compound & case & functional & remark & result \\
\hline
α-cristobalite SiO2(101) with 4.9 single silanols per nm² & band of the O-H stretch of hydrogen-bonded OH bonded to Si (the lower in wavenumber of 2 such; one mode per cell) at the reacting site after the step O-SiH3* + H2O → O-SiH2(OH)* + H2 (earlier: SiH3(NiPr2) binds at O-H and loses NiPr2 as HNiPr2), 1.6 nm² cell & PBEsol & the product may have lower forms & bond length averaged over the stretching bonds 1.001 angstrom \\
clean Si(001)-(2×1) surface & band of the symmetric Si-H stretch of SiH2 bonded to C and Ge (one mode per cell) at the reacting site after the step SiH3CH3(g) → SiH2CH3* + H* (at neighbouring atoms of two dimers in one row (bare Si and bare Ge)), slab model with a cell area of 2.4 nm² & r2SCAN+rVV10 & the product may have lower forms & bond length averaged over the stretching bonds 1.485 angstrom; Cartesian force constant of the bonded pair projected onto the bond axis 16.6 eV/Å² \\
β-Si3N4(0001) with 6.0 NH2 and 6.0 NH per nm² & band of the antisymmetric N-H stretch of weakly hydrogen-bonded NH2 bonded to Si (4 modes per cell) at the reacting site before the step N-H* + SiMe3(NMe2) → N-SiMe2(NMe2)* + CH4, 1.5 nm² cell & PBEsol & - & bond length averaged over the stretching bonds 1.023 angstrom \\